Simulation summary

## Mg3Sn2S2Te3 (R3m)
B1WC results
theoretical smallest direct gap: 1.148 eV

## Mg5ZnSe3Te3 (P3m1)
GGA-PBEsol results
theoretical smallest direct gap: 1.615 eV

## GaSeBr₇ (Pc, monoclinic), +2% uniaxial strain parallel to [100]
PBEsol0 results
theoretical smallest direct gap: 3.895 eV

## C₄H₄Cl₂HgN₂O (P2₁/c, monoclinic), 6 GPa
DSH+SOC results
theoretical smallest direct gap: 5.338 eV

## Ag3POTe3 (Cm)
HSE06 results
theoretical smallest direct gap: 1.334 eV

## Pb₃CdSSe₃ (Imm2, orthorhombic)
M06-SX results
theoretical smallest direct gap: 1.719 eV

## Pb2TiO4 (I4/mmm), at 3 GPa
HSE06 results
theoretical smallest direct gap: 2.667 eV

## ClBr (P21/c)
HSE06+D3(BJ) results
theoretical smallest direct gap: 2.683 eV

## InAsS₃Se (P1, triclinic)
DD-RSH-CAM results
theoretical smallest direct gap: 3.563 eV

## Ge₂Sn₃ZnO₆ (P4mm, tetragonal), 2 GPa
DD-PBE0 results
theoretical smallest direct gap: 1.712 eV

## CsBr₃ (R3̄m, rhombohedral)
r2SCAN0 results
theoretical smallest direct gap: 4.646 eV

## tetragonal perovskite KNbO₃, +1.8% [110]/[001] shear strain
GW (G0W0 from r2SCAN) results
theoretical smallest direct gap: 4.476 eV

## ilmenite-type ZnGeO₃, under biaxial strain of -1.5% in the (112̄0) plane
r²SCAN results
theoretical smallest direct gap: 3.355 eV

## As₂Se₃ (C2/m, monoclinic), +1% uniaxial strain parallel to [010]
HSE06+D3 results
theoretical smallest direct gap: 1.097 eV
energy relative to the unstrained cell: 0.747 meV/atom
uniaxial stress, positive in tension: 0.966 GPa
experiment: unstrained As2Se3 (phase not stated): smallest direct gap = 2.0 eV (single crystal, 300 K, optical absorption)

## Cd₄SeTeS₂ (Amm2, orthorhombic), under biaxial strain of -1.6% in the (100) plane
HSE06@PBE results
theoretical smallest direct gap: 1.215 eV

## TiS₃ (P2₁/m, monoclinic), +1.8% [100]/[010] shear strain
rev-vdW-DF2 results
theoretical smallest direct gap: 0.248 eV
experiment: unstrained TiS3 (P21/m): band gap = 1.3 eV

## Ba₃In₂O₆ (I4/mmm, tetragonal)
SCAN0 results
theoretical smallest direct gap: 3.712 eV
median energy of the optical transitions: 10.35 eV

## Rb2AuBi (Cmcm)
GGA-PBEsol results
theoretical smallest direct gap: 0.874 eV

## Ag₄Cl₂IBr (I4̄, tetragonal)
AM05 results
theoretical smallest direct gap: 1.253 eV

## In₂GaBP₄ (I4̄2m, tetragonal)
HSE06 results
theoretical smallest direct gap: 1.573 eV

## Cs₂PdF₃Cl (Amm2, orthorhombic)
LDA results
theoretical smallest direct gap: 1.791 eV

## GaAl₅As₄Sb₂ (P3m1, trigonal), +1.8% [0001]/[11̄00] shear strain
r²SCAN results
theoretical smallest direct gap: 0.205 eV

## beta-AgGaO₂, under biaxial strain of +1% in the (100) plane
HSE06 results
theoretical smallest direct gap: 1.931 eV
median energy of the optical transitions: 8.826 eV
experiment: unstrained AgGaO2 (β, Pna21): band gap = 2.1 eV

## Bi4As2Se3 (P-3m1), -1.5% uniaxial strain along [1-100]
HSE06+D3 results
theoretical smallest direct gap: 0.747 eV
energy relative to the unstrained cell: 1.804 meV/atom
uniaxial stress, positive in tension: -1.274 GPa

## PbHfSe₃ (Amm2, orthorhombic)
WC results
remark: doubtful: the gap is so narrow that the bands may be crossed or inverted
theoretical smallest direct gap: 1.000 eV

## AsCl₃ (R3̄, rhombohedral)
HSE06+D3 results
theoretical smallest direct gap: 5.102 eV

## ZrSn2PtS8 (P3m1)
DD-PBE0 results
theoretical smallest direct gap: 1.820 eV

## Na2GeSSe2 (Cmc21), on the lattice of Ag2GeSSe2
GGA-PBEsol results
theoretical smallest direct gap: 1.982 eV

## TlVBr₆ (F4̄3m, cubic)
GW (G0W0 from r2SCAN) results
theoretical smallest direct gap: 1.710 eV
median energy of the optical transitions: 4.126 eV

## KFeAlH₆ (P312, trigonal)
HSE06 results
theoretical smallest direct gap: 3.565 eV

## Ga₂Al₂PAs₃ (P3m1, trigonal)
HISS results
theoretical smallest direct gap: 2.284 eV

## AgCdSbS4 (I-4)
r²SCAN results
theoretical smallest direct gap: 1.568 eV